At the BEEF-vdW level, Ni substituting for Cu (site 1 of 4) in Mg3YCu8 (Cm) (1 in 24) (remark: doubtful: it includes the strain energy of another functional's geometry) shows a substitution energy of -0.25 eV.
At the r²SCAN+D3(BJ)-ATM level, Ti substituting for Cd in CdIn2O4 (I41/amd) (1 in 4) shows a substitution energy of -2.38 eV.
At the PBEsol level, an As-on-P substitution (As_P) (8-fold site) in La2ScRh4P3 (P-4m2, no. 115) (1/12 substitution) shows a substitution energy of 0.18 eV.
At the TM level, a Pt-on-Rh substitution (Pt_Rh) (next to 11 Nb and 3 Rh) in Nb13Rh3 (Amm2, no. 38) (1/6 substitution) (remark: doubtful: it includes the strain energy of another functional's geometry) shows a substitution energy of -0.29 eV.
At the PBEsol level, a Br-on-O substitution (Br_O) (site 2 of 6) in Sc3ZrO6 (P21/m, no. 11) (1/24 substitution) shows a substitution energy of 6.66 eV.
At the PBEsol level, a Si-on-Ga substitution (Si_Ga) (site 1 of 2) in Sr3GaSb3 (P21/c, no. 14) (1/8 substitution) shows a substitution energy of 1.05 eV.
At the r²SCAN+D4 level, a Te-on-Se substitution (Te_Se) in La3BiSe2 (P-3m1, no. 164) (1/8 substitution) shows a substitution energy of 0.87 eV.
At the SG4 level, a Sn-on-Mo substitution (Sn_Mo) in A15 Mo3Al (Pm-3n, no. 223) (1/24 substitution) (remark: doubtful: it includes the strain energy of another functional's geometry) shows a substitution energy of 2.02 eV.
According to rMS-RPBEl, a Sn-on-In substitution (Sn_In) (site 1 of 4) in RhIn5 (Pmma, no. 51) (1/20 substitution) (remark: doubtful: it includes the strain energy of another functional's geometry) has a substitution energy of 0.03 eV.
According to PBEsol, V substituting for Ti in Zr2TiSi2 (P4/mbm) (1 in 6) has a substitution energy of 0.53 eV.
At the HSE06 level, Rh substituting for Cu (site 1 of 2) in Cu3AsSe4 (I-42m) (1 in 12) (remark: doubtful: it includes the strain energy of another functional's geometry) shows a substitution energy of 0.88 eV.
At the r²SCAN level, a S-on-O substitution (S_O) in rhombohedral LiNbO3 (R3c, no. 161) (1/24 substitution) shows a substitution energy of 4.19 eV.
According to HSE06, a Lu-on-Hf substitution (Lu_Hf) in cubic Hf3N4 (1/24 substitution) (remark: doubtful: it includes the strain energy of another functional's geometry) has a substitution energy of 2.10 eV.
At the r²SCAN level, a Co-on-Al substitution (Co_Al) in MoSi2-type Au2Al (1/9 substitution) shows a substitution energy of 1.20 eV.
At the PBEsol level, a Pd-on-Fe substitution (Pd_Fe) (12-fold site) in Fe5Al8 (I-43m, no. 217) (1/10 substitution) shows a substitution energy of -0.48 eV.
According to SevenNet-0+D3(BJ) (machine-learned potential), a Ta-on-Cu substitution (Ta_Cu) in stannite-type Cu2ZnGeTe4 (1/8 substitution) has a substitution energy of 1.41 eV.